ordered Sc0.25In0.5Al0.25N (Amm2, No. 38), neutral native In interstitial, 32-atom cell, from the pure elements by MS0 (remark: doubtful: it includes the strain energy of another functional's geometry) -> defect formation energy 5.32 eV
eulytite (Bi4O12Si3) by PBEsol -> energy of formation -2.07 eV per atom